{"formula": "La2ZnGe", "sg": "Fm-3m, No. 225", "case": "neutral H_i, 32-atom supercell, referenced to the pure elements", "xc": "PET-OMAD-S (machine-learned potential)", "formation energy [eV]": -0.3}
{"formula": "CsAlTe3", "sg": "P21/c, No. 14", "case": "neutral Te_i, 40-atom supercell, referenced to the pure elements", "xc": "hybrid DFT (HSE06)", "remark": "doubtful: it includes the strain energy of another functional's geometry", "formation energy [eV]": 1.1}
{"formula": "Y4SiPTe2", "sg": "P2/m, No. 10", "case": "neutral P_Si, 32-atom supercell, referenced to the pure elements", "xc": "hybrid DFT (HSE06)", "remark": "doubtful: it includes the strain energy of another functional's geometry", "formation energy [eV]": -1.8}
{"formula": "La5YAs6", "sg": "C2/m", "case": "neutral Y interstitial, 36-atom cell, from the pure elements", "xc": "DFT-PBEsol", "formation energy [eV]": 2.1}
{"formula": "CaPd3S4", "sg": "Pm-3n, No. 223", "case": "neutral Vac_Pd, 32-atom supercell, referenced to the pure elements", "xc": "hybrid DFT (HSE06)", "remark": "doubtful: it includes the strain energy of another functional's geometry", "formation energy [eV]": 3.4}
{"formula": "Ga3AlNP3", "sg": "R3m", "case": "neutral Ga vacancy (next to 1 Ga and 3 N), 32-atom cell, from the pure elements", "xc": "PET-MAD-S 1.6 (machine-learned potential)", "formation energy [eV]": 1.5}
{"formula": "BaGeAs2O8", "sg": "C2/m, No. 12", "case": "neutral Vac_O (site 2 of 3), 36-atom supercell, referenced to the pure elements", "xc": "MACE-MPA-0 (machine-learned potential)", "formation energy [eV]": 2.2}
{"formula": "NpAsS", "sg": "P4/nmm, No. 129", "case": "neutral S_As, 24-atom supercell, referenced to the pure elements", "xc": "DFT (r2SCAN)", "remark": "doubtful: it includes the strain energy of another functional's geometry", "formation energy [eV]": -0.3}